## reaction NiCp2(g) + 43/4 O2(g) → Ni(s) + 10 CO2(g) + 7/2 H2(g) + 3/2 H2O(g)
ωB97M(2) with measured sublimation enthalpies results
remark: the same calculation in ωB97M-V missed its lab check
298 K reaction enthalpy: -46.39 eV